r²SCAN gives a substitutional carbon impurity at the nitrogen site in tetragonal BaZrN2 (space group I-42d, tetragonal) (doped with 25% carbon) a lattice constant c of 8.577 Å, a mean distance from the doped site to its 2 nearest neighbours of 2.218 Å and a change in volume per atom of 3.132 %.

r²SCAN predicts that a substitutional calcium impurity at the tin site (site 2 of 2) in rhombohedral stannic sulfide (space group R-3m, rhombohedral) (1 in every 12 substituted) (remark: doubtful: it includes the strain energy of another functional's geometry) has a substitution energy of -0.12 eV.

r²SCAN predicts that a neutral missing nitrogen atom (site 4 of 5) in rhombohedral ordered In0.4Al0.6N (space group R3m, rhombohedral) (40-site supercell) has a mean outward shift of the defect site's first shell of neighbours of 0.004 Å and a largest shift of a host atom of 0.301 Å.

PET-OMat-S (machine-learned potential) gives a neutral missing sulfur atom (next to 5 Pb and 1 Sn) in monoclinic Pb3SnS4 (space group P21/m, monoclinic) (pure-element reservoirs, 32-atom supercell) a defect formation energy of 2.09 eV.

r²SCAN predicts that a neutral lithium interstitial defect in monoclinic ZnAl2SnN4 (space group Pm, monoclinic) (32-site supercell) has a largest shift of a host atom of 0.233 Å.

optB88-vdW gives a tetragonal Ni2CuIn(1 0 0) slab (space group I4/mmm, tetragonal) (3.8 Å slab) a surface energy of 1.59 J/m².

GGA-PBEsol gives a substitutional tin impurity at the silicon site (site 1 of 2) in tetragonal Hf5Si4 (space group P41212, tetragonal) (1 in every 16 substituted) a substitution energy of 1.64 eV.

SevenNet-l3i5+D3(BJ) (machine-learned potential) gives Sr2Sc2O5 (space group C2/m) an energy of formation of -3.25 eV per atom.

MS-B86bl gives orthorhombic Cs3RbC4O4 (space group Amm2, orthorhombic) an energy of formation of -0.76 eV per atom.

r²SCAN predicts that Co4P4TeSe3 (space group Pc) has a bulk modulus of 131 GPa.

GAM gives monoclinic Mn2Hf3S8 (space group C2/m, monoclinic) a net moment of 0.77 μB per atom.

GGA-PBEsol gives a monoclinic Sr2Pd2In3(0 0 1) slab (space group C2/m, monoclinic) (20.9 Å slab) a surface energy of 0.95 J/m².

MS-PBEl gives rhombohedral CaCu2Al (space group R3m, rhombohedral) a theoretical band gap of 0.00 eV.

MACE-MPA-0 (machine-learned potential) predicts that rhombohedral Fe5Co2 (space group R-3m, rhombohedral) has a lowest optical phonon at the zone centre (negative if imaginary) of 173.7 cm⁻¹.

optB88-vdW predicts that a trigonal Sr2CN2F2(11-20) slab (space group P-3m1, trigonal) (10.0 Å slab) has a theoretical band gap of 2.65 eV.

HSE predicts that MgZnHg2STe3 (space group Pm) has an energy of formation of -0.55 eV per atom.

r2SCAN+SOC predicts that a substitutional hafnium impurity at the niobium site (14-fold site) in tetragonal Ti2Nb5Mo (space group I4/mmm, tetragonal) (1 in every 20 substituted) has a density of states within about 0.4 eV of the Fermi level of 1.383 states/eV per atom.

BLYP predicts that a monoclinic Hf2RuAu6(1 0 0) slab (space group C2/m, monoclinic) (12.0 Å slab) has a density of states within about 0.2 eV of the Fermi level of 0.465 states/eV per atom.

evGW@r2SCAN predicts that monoclinic BiSbO3 (space group P21, monoclinic) has a theoretical band gap of 3.24 eV.

PBEsol+DMFT predicts that a substitutional antimony impurity at the indium site in B2 RhIn (1 in every 16 substituted) has a largest lasting moment of a d shell in the paramagnet of 0.111 μB and a largest instantaneous moment of a d shell of 1.141 μB.

r2SCAN+rVV10 predicts that monoclinic Ba6Mn6Zn6Se17S (space group Cm, monoclinic) (remark: not the ground state) has a largest spin moment on one atom of 4.611 μB.

LDA+U gives a substitutional cadmium impurity at the copper site in delafossite YCuO2 (space group R-3m, rhombohedral) (1 in every 7 substituted) (remark: doubtful) a net spin moment of the cell of 0.482 μB and a largest spin moment on one atom of 0.156 μB.

GGA-PBEsol gives a neutral Hg interstitial in MgHgZn4Te6 (space group Cm) (36-atom cell, from the pure elements) a defect formation energy of 1.04 eV.

GGA-PBEsol predicts that a monoclinic GaAlAsSb(0 1 0) slab (space group Cm, monoclinic) (10.6 Å slab) has a theoretical band gap of 0.00 eV.